First-principles data

Compound  Space group  Theory  Static refractive index n(0)  ε_inf  Real refractive index (589 nm)  Birefringence in the long-wavelength limit  Birefringence at a wavelength of 589 nm  ν_d
Ag3In(IO3)6  P-1, triclinic  r²SCAN shifted to the HSE06 gap  2.04  4.17  2.10  0.109  0.120  23